Calculated properties

- intermetallic VIr$_3$ (space group No. 221), substitutional W impurity at the vanadium site (W$_{V}$), 1 in 8: rev-vdW-DF2 density of states N(E) averaged over approximately E$_F$ ± 0.4 eV 0.694 states/eV per atom
- NaLaTi2O6 (space group R3), neutral Ti vacancy (site 2 of 2), 40-atom cell: r²SCAN calculated maximum gap around the Fermi energy 1.962 eV, calculated electronic gap between occupied and empty levels 0.000 eV
- lanthanum tin iodide La$_5$Sn$_3$I (space group No. 193): r2SCAN+SOC density of states N(E) averaged over approximately E$_F$ ± 0.4 eV 0.792 states/eV per atom
- (11$\bar{2}$0)-oriented intermetallic SrMg$_2$Pt surface (space group No. 160), 11.5 Å film: r²SCAN (remark: doubtful) density of states N(E) averaged over approximately E$_F$ ± 0.2 eV 0.456 states/eV per atom
- In3Al2PSb4 (space group R3m), (11-20) surface, 4.4 Å film: HSE12s (remark: doubtful: it includes the strain energy of another functional's geometry) surface energy 0.4 J/m2
- intermetallic Rh$_2$Pt$_7$ (space group No. 162), substitutional Ni impurity at the Pt site (NiPt) (next to 6 Pt and 6 Rh), 1 in 21: vdW-DF spin polarisation in the vicinity of the Fermi level -3.70 %, maximum site-projected spin moment 0.793 μ_B
- CsKSeF$_6$ (space group No. 149), neutral interstitial Cs (Cs$_{i}$), 27-atom cell: LDA net μ$_{spin}$ per cell 0.999 μ_B, maximum site-projected spin moment 0.160 μ_B
- Zr4SnSe10 (space group C2/m): HSE12s calculated minimum direct band gap 1.331 eV